HSE06 ΔSCF on r2SCAN+rVV10 geometries gives a Xe atom (bonded to Si of the surface) of reacted XeF2 (split into Xe (on Si) and 2 × F (on Si)) on bare β-Si₃N₄ (0001) surface (coverage 0.67 × 10¹⁴ cm⁻²) (remark: its lab check passed, but had no case like this; the surface is metastable, as it has a lower form; other products may be lower; less sure, as electrons probably drifted into a level that the hole pulls down) a core-level Xe 3d5/2 binding energy (from the vacuum level of the adsorbate-free surface, calibrated to one measured line) of 676.91 eV.